With optB86b-vdW, we obtain for a 5-layer stack of WSe2 in AbA BcB CaC AbA CaC stacking (sites lettered from the bottom, anions in capitals) (remark: not checked against measurements) a perpendicular separation of neighbouring atomic planes across the gap between layers 1 and 2 from the bottom of 3.197 Å, a perpendicular separation of neighbouring atomic planes across the gap between layers 2 and 3 from the bottom of 3.196 Å, a perpendicular separation of neighbouring atomic planes across the gap between layers 3 and 4 from the bottom of 3.196 Å and a perpendicular separation of neighbouring atomic planes across the gap between layers 4 and 5 from the bottom of 3.197 Å. With optB86b-vdW, we obtain for multilayer WS₂ (N = 4) with an AbA–CaC–AcA–CbC stacking arrangement (sites lettered from the bottom, anions in capitals) (remark: not checked against measurements) a perpendicular separation of neighbouring atomic planes across the gap between layers 1 and 2 from the bottom of 3.067 Å, a perpendicular separation of neighbouring atomic planes across the gap between layers 2 and 3 from the bottom of 3.073 Å and a perpendicular separation of neighbouring atomic planes across the gap between layers 3 and 4 from the bottom of 3.067 Å. With optB86b-vdW, we obtain for a 5-layer MoS₂ film in the AbA/BcB/CaC/AbA/BcB configuration (sites lettered from the bottom, anions in capitals) (remark: not checked against measurements) a perpendicular separation of neighbouring atomic planes across the gap between layers 1 and 2 from the bottom of 3.036 Å, a perpendicular separation of neighbouring atomic planes across the gap between layers 2 and 3 from the bottom of 3.034 Å, a perpendicular separation of neighbouring atomic planes across the gap between layers 3 and 4 from the bottom of 3.034 Å and a perpendicular separation of neighbouring atomic planes across the gap between layers 4 and 5 from the bottom of 3.036 Å. Calculations on a 5-layer stack of BN in Ab Bc Ca Ab Bc stacking (sites lettered from the bottom, anions in capitals) with DFT (LDA) (remark: not checked against measurements) yield a perpendicular separation of neighbouring atomic planes across the gap between layers 1 and 2 from the bottom of 3.228 Å, a perpendicular separation of neighbouring atomic planes across the gap between layers 2 and 3 from the bottom of 3.233 Å, a perpendicular separation of neighbouring atomic planes across the gap between layers 3 and 4 from the bottom of 3.233 Å and a perpendicular separation of neighbouring atomic planes across the gap between layers 4 and 5 from the bottom of 3.228 Å.